dried non-crystalline SiO2 with strained, surface-exposed Si and free OH at an areal density of 1.4 nm⁻², C atom (bonded to 3 H and C) of intact adsorbed EtCOOH, adsorbate coverage of 0.69 per nm² by PBEsol ΔSCF on r2SCAN+rVV10 geometries (remark: not checked against measurements; one small patch, and a learned potential made the glass; the surface is metastable, as it has a lower form; at best metastable, as a reacted form is lower) -> core-level C 1s binding-energy shift (relative to C bonded to 3 H and C in gaseous EtCOOH) 0.37 eV
amorphous InGaZnO4 generated with a cooling rate of 3 K/ps, O atom (bonded to 2 In, 1 Ga and 1 Zn at 1.91 to 2.54 Å), defect-free, melt-quenched sample 8 by r2SCAN with semicore states (remark: such values missed their lab check; a learned potential made the glass) -> quadrupole coupling C_Q of ¹⁷O 3.88 MHz
gadolinium-doped wurtzite GaN (33.3% of cation sites), (0001) epitaxial film, -2% biaxial strain, alloy modeled by one Ga32Gd16N48 SQS by r2SCAN+rVV10 -> volume per cation site 26.34 Å³, c/a ratio 1.638, mean internal parameter u 0.3780, mean in-plane stress (positive if tensile) -4.5 GPa
monoclinic HfO2 (space group P21/c, no. 14), cobalt at the hafnium position (Co_Hf), N↑ − N↓ equivalent to 2 μB at q = +1 and 3 μB at q = 0, higher-lying local minimum at q = 0 by DD-r2SCAN (remark: the same atoms are lower as another defect; the spin is unsure; a lower electronic state was found; such values missed their lab check) -> emission width at 0 K (electron capture at charge +1) 0.60 eV
Mo(110), with half a layer of O in threefold hollows (2×1), O atom (bonded to C, and to 2 Mo of the surface) of intact adsorbed CO2, coverage 0.89 per nm² by r2SCAN ΔSCF on r2SCAN+rVV10 geometries -> core-level O 1s binding energy (from the Fermi level, calibrated to one measured line) 531.12 eV
W solute at the (21-31) twin boundary in hexagonal close-packed Ru, substitutional at a Ru site 2.9 Å from the GB plane, one solute per 0.93 nm² by r²SCAN (remark: this method missed its lab check) -> segregation energy from a substitutional site in bulk Ru (negative if bound) -0.09 eV
Si(110) slab with H atoms on the remaining surface sites, band of the Si-B stretch of BH2 bonded to Si (mixed with the motion of the slab's own bonds; one mode per cell) at the reacting site after the step BH3(g) → BH2* + H* (at two bonded surface atoms (bare Si and bare Si)), A_cell = 1.3 nm² by r2SCAN+rVV10 (remark: the product may have lower forms) -> mean length of the stretching bonds 1.964 Å, Cartesian force constant between the bond's two atoms (along the bond) 12.5 eV/Å², share of the named motion in the band 74 %